First-principles data

When the reaction O-H* + Sn(tBu)(NMe2)3 → O-Sn(tBu)(NMe2)2* + HNMe2 (first ligand exchange) on bixbyite In2O3(111) with a bridging hydroxyl coverage of 3.4 OH/nm² (1.78 nm² surface cell) is calculated with r²SCAN+rVV10, the Bader charge on the reacting H atom in the transition state is 0.58 e, the Bader charge on the reacting Sn atom in the transition state is 2.02 e and the Bader charge on the reacting N atom in the transition state is -1.18 e. We ran r²SCAN+rVV10 on the etch step *PH2 + *PH → *P + PH3(g) (PH3 forming from PH2 and a neighbouring PH; once the site has reacted with 3 HCl) on bare GaP(110) slab (1.25 nm² surface cell) (remark: charges from the smooth valence density) and found that its Bader charge on the reacting H in the TS is 0.06 e.